{"formula": "monoclinic HfO2", "case": "N_i, net magnetization 1 μB (q = 0), 0 μB (q = -1)", "xc": "HSE06", "total mass-weighted distortion ΔQ (0/-1) [amu^½ Å]": 3.91, "largest atomic displacement between the 0 and -1 charge states [Å]": 0.37}
{"formula": "TiSi2", "sg": "Fddd", "case": "In migration by the vacancy mechanism, on Si's site, paired with a vacancy of Si, axes a < b < c", "xc": "optB86b-vdW on r2SCAN geometries", "remark": "not checked against measurements; activation energies built on it missed their lab check", "migration barrier within the (001) plane [eV]": 0.85, "upper bound on the 3D migration barrier [eV]": 1.05, "highest saddle-point energy for solute jumps, relative to the most stable solute–vacancy pair [eV]": 0.79}
{"formula": "orthorhombic Si2N2O", "sg": "Cmc2_1", "case": "B_Si-H_i pair, defect charge of 0", "xc": "r2SCAN", "remark": "such values missed their lab check", "ΔEB(O 1s) w.r.t. perfect bulk (initial-state approx., 1 atom, 1.3 Å from defect center) [eV]": 0.22, "ΔEB(N 1s) w.r.t. perfect bulk (initial-state approx., 1 atom, 1.6 Å from defect center) [eV]": 0.19, "ΔEB(N 1s) w.r.t. perfect bulk (initial-state approx., 1 atom, 2.1 Å from defect center) [eV]": -0.04, "ΔEB(N 1s) w.r.t. perfect bulk (initial-state approx., 1 atom, 2.3 Å from defect center) [eV]": -0.06, "ΔEB(Si 2p) w.r.t. perfect bulk (initial-state approx., 1 atom, 2.7 Å from defect center) [eV]": 0.03, "ΔEB(Si 2p) w.r.t. perfect bulk (initial-state approx., 1 atom, 2.8 Å from defect center) [eV]": -0.03}
{"formula": "wz-Ga0.75Sc0.25N with a cation-site La concentration of 4.17%", "case": "fully relaxed, single Ga34Sc12La2N48 SQS, single domain", "xc": "LDA", "remark": "not checked against measurements", "C11 [GPa]": 279, "C12 [GPa]": 144, "C13 [GPa]": 122, "C33 [GPa]": 247, "C44 [GPa]": 71}
{"formula": "a-In–Ga–Zn–O with cation ratio In:Ga:Zn = 1:3:2", "case": "nearest metal to an H on metal at an O vacancy holding two H (charge +2)", "xc": "HSE06 ΔSCF on r2SCAN geometries", "remark": "not checked against measurements; a learned potential made the glass; without the cell's charged background, about 0.2 eV higher per unit of positive charge; some sites include a lasting rearrangement of the glass", "Ga 2p BE shift vs. the defect-free film's Ga mean (average of 6 Ga sites) [eV]": 0.45, "minimum Ga 2p core-level binding-energy shift over 6 Ga sites (relative to the Ga mean in the defect-free film) [eV]": -0.21, "Ga 2p binding energy minus its mean over Ga atoms in the defect-free film, highest of 6 sites where the atom in question is Ga [eV]": 0.90}
{"formula": "gaseous silanol (SiH3(OH))", "case": "Si atom (bonded to 3 H and O), molecule in vacuo", "xc": "PBEsol ΔSCF on r2SCAN+rVV10 geometries", "Si 2p3/2 core ionization energy (vacuum-level reference, calibrated using one measured peak) [eV]": 107.60, "shift in Si 2p3/2 core ionisation energy relative to silicon attached to 4 H in SiH4 gas [eV]": 0.50}
{"formula": "interstitial H in amorphous In-Ga-Zn oxide (In:Ga:Zn = 2:1:1)", "case": "171-atom sample no. 7, Fermi level at the conduction band minimum, against ½H2", "xc": "HSE06 (relaxed in HSE06)", "remark": "a learned potential made the glass; not checked against measurements", "formation energy at the most stable site in charge state +1 [eV]": -1.15, "minimum E_form over sites (q = -1, non-hydride structures omitted at q = -1) [eV]": 0.60}
{"formula": "HCl adsorbed on α-cristobalite SiO2(101) with 4.9 F per nm²", "case": "molecular adsorption, coverage 0.61 nm⁻²", "xc": "rev-vdW-DF2//r2SCAN+rVV10", "remark": "not checked against measurements", "adsorption energy, negative when adsorption is favourable [eV]": -0.19}